{"formula": "Ti2Ga2N (titanium gallium nitride)", "sg": "C2/m", "xc": "r2SCAN", "heat of formation [eV atom⁻¹]": -0.94}
{"formula": "CuTaF8 (copper tantalum fluoride)", "sg": "P21/c", "xc": "r²SCAN+rVV10", "heat of formation [eV atom⁻¹]": -2.76}
{"formula": "AuSbF2", "sg": "C2", "xc": "r²SCAN+rVV10", "mass density [g/cm³]": 8.41, "E_compound − E_competing phases [meV/atom]": 33, "E_coh [eV atom⁻¹]": 3.74, "total DOS at the Fermi energy [per eV per atom]": 0.10}
{"formula": "BiSc3O6 (bismuth scandium oxide)", "sg": "Pcca", "xc": "r²SCAN+rVV10", "heat of formation [eV atom⁻¹]": -3.20}
{"formula": "V2Mn3Ge (vanadium manganese germanide)", "sg": "P-3m1", "xc": "r2SCAN", "heat of formation [eV atom⁻¹]": -0.28}
{"formula": "tetragonal spinel MnV2O4", "sg": "I41/amd", "xc": "HSE06", "calculated direct band gap [eV]": 2.86}
{"formula": "Ta2CO7", "sg": "P-1", "xc": "r²SCAN+rVV10", "heat of formation [eV atom⁻¹]": -2.56}
{"formula": "Cu2RuO5 (copper ruthenium oxide)", "sg": "C2/c", "xc": "r2SCAN", "total magnetic moment per atom [μ_B/atom]": 0.00}